Simulation summary

Task: estimate the PBEsol on HSE06 geometries result for Ga replacing Si complexed with Ge replacing Si (Ga_Si–Ge_Si) in quartz (SiO2) in P3221 (charge +1, spin 1, about C1 symmetry, nucleus: O with 1 Si at 1.70 Å and 1 Ga at 1.90 Å, 2.84 Å from the atom with the most spin) (remark: not a gapped ground state in this method).
Answer: isotropic ¹⁷O hyperfine coupling a -8.46 MHz, axial ¹⁷O hyperfine coupling b (A∥ = a + 2b) -31.7 MHz, quadrupole coupling eQVzz/h of ¹⁷O -4.24 MHz and net spin on the atom (in its Voronoi cell) 0.482 electrons

Task: estimate the r²SCAN+rVV10 result for the band of the bend of OH bonded to Ga and In (the higher in wavenumber of 2 such; one mode per cell) at the reacting site before the step O-MoO2Cl* + H2O → O-MoO2(OH)* + HCl (earlier: MoO2Cl2 binds at O-H and loses Cl as HCl) on amorphous InGaZnO4 with 6.9 OH per nm² (1.2 nm² cell) (remark: not checked against measurements; one small patch, and a learned potential made the glass).
Answer: infrared intensity (per cell, field normal to the surface) 0.4 km/mol

Q: What does HSE06 give for Ca replacing Ga complexed with Cd replacing Ga (Ca_Ga–Cd_Ga) in GaN (net spin 1 μB at charge +1 and 0 μB at charge 0) (remark: the spin is unsure; may be a broken-symmetry spin state; such energies were too low in their lab check)?
A: The vertical emission energy if radiative (electron capture at charge +1) is 2.83 eV and the vertical photoionization energy (hole release from charge +1) is 0.38 eV.

Q: What does r²SCAN+rVV10 give for initially bare Rh(111), after adsorbing 4.0 F per nm² (0.75 nm² cell) (remark: r2SCAN+rVV10's magnetism here may be an artefact)?
A: The mean Bader charge (added F bonded to 3 Rh, in an fcc hollow) is -0.63 e and the mean F-Rh bond length (added F bonded to 3 Rh, in an fcc hollow) is 2.212 Å.

Task: estimate the r2SCAN result for a Ga atom (bonded to 5 O at 1.87 to 1.95 Å) in amorphous Ga-Zn oxide (Ga:Zn = 5:1) (defect-free, quenched sample 7) (remark: such values missed their lab check; a learned potential made the glass).
Answer: quadrupole coupling C_Q of ⁷¹Ga 24.3 MHz and field-gradient asymmetry η 0.54

Task: estimate the HSE06 ΔSCF on r²SCAN+rVV10 geometries result for a surface O atom (bonded to H and Hf, and to Si of the adsorbate; accepting an H bond from O; level with the adsorbate-free surface's top heavy atom) beside intact adsorbed SiH3(NMe2) on hydroxylated monoclinic HfO2(-111), with 2.3 terminal OH and 2.3 bridging OH per nm² (coverage 0.76 per nm²) (remark: its lab check passed, but had no case like this).
Answer: core-level O 1s binding energy (from the vacuum level of the adsorbate-free surface, calibrated to one measured line) 537.63 eV and core-level O 1s binding-energy shift (relative to the substrate's own line) 2.44 eV

Task: estimate the LAK on r²SCAN geometries result for a Zn atom (bonded to 4 O; 2.50 Å from the defect) at interstitial H (charge -1; as a hydroxyl; nearest metals Ga at 2.4 Å, Zn at 2.5 Å, In at 2.6 Å, Zn at 2.8 Å and Zn at 2.8 Å) in a-In–Ga–Zn–O with cation ratio In:Ga:Zn = 1:3:2 (remark: such values missed their lab check; a learned potential made the glass; metals trap two of the electrons, and in HSE06 such forms are almost never as stable as charge +1).
Answer: quadrupole coupling C_Q of ⁶⁷Zn -28.8 MHz

Q: What does rev-vdW-DF2 give for AlH2Cp adsorbed on Al/Cu-terminated η2-CuAl(001) (axes b < c < a)?
A: The shortest bond from adsorbate Al to surface Cu is 2.56 Å, the shortest bond from adsorbate Al to surface Al is 2.69 Å, the shortest bond from adsorbate H to surface Al is 1.73 Å, the longest C-C bond length within the adsorbate is 1.46 Å, the longest Al-C bond length within the adsorbate is 2.55 Å and the longest Al-H bond length within the adsorbate is 1.77 Å.

Task: estimate the harmonic transition-state theory on r²SCAN+rVV10//rev-vdW-DF2 result for the reaction Al(CH3)3* + ZrCl4* → Al(CH3)3Cl* + ZrCl3* on Al-terminated D023-ZrAl3(110) (remark: the same calculation in rev-vdW-DF2 missed its lab check on barriers).
Answer: log10 of the forward rate constant in s⁻¹ (200 °C, per site at unit coverages) -6.6, log10 of the forward rate constant in s⁻¹ (300 °C, per site at unit coverages) -3.0, log10 of the forward rate constant in s⁻¹ (400 °C, per site at unit coverages) -0.5 and log10 of the backward rate constant in s⁻¹ (300 °C, per site at unit coverages) 7.3

Task: estimate the RPBE on r²SCAN+rVV10 geometries result for one Mg atom on free-standing monolayer 1T-HfSe2 with two Se vacancies, one in each face and as close as they can be (remark: not checked against measurements; the empty opening is metastable).
Answer: barrier to pass through the sheet from where it lands 1.26 eV

Task: estimate the RPBE on r²SCAN geometries result for P_Ti in a-Ti42C17N41 (mean over sites) (remark: not checked against measurements; a learned potential made the glass; only 2 sites gave a value; sites were chosen for an easy hop of the host's atom).
Answer: binding energy to a neighbouring Ti vacancy (positive if they attract) 0.72 eV

Task: estimate the LC-ωPBE-D3(BJ)/SMD//B3LYP-D4 result for the aqueous cleavage of the Al-N bond of AlF2(H2O)-NHAl(OH)2(H2O) (a cluster model of AlN) by HF with H3O⁺ (3 further explicit waters, etchant at 1 mol/L, its parts already together, a path on which the metal first binds the new group) (remark: this method missed its lab check; the change with temperature is unreliable; the metal has fewer neighbors than in many solids, so may react far more easily than its film; the metal may hold too few waters; ωB97M-V's barriers on metals are below measured ones; forms with a further bridge, which can be much lower, were left out).
Answer: log10 of the Eyring rate per bond in s⁻¹ (80 °C, 1 mol/L of preassociated etchant) 5.2